Calculated properties

* CsRb2KI4 (Cmmm, orthorhombic): DFT (LDA) (remark: doubtful: it includes the strain energy of another functional's geometry) formation energy referenced to the Cmmm phases of Rb3KI4 and Cs3KI4 -1.952 meV atom⁻¹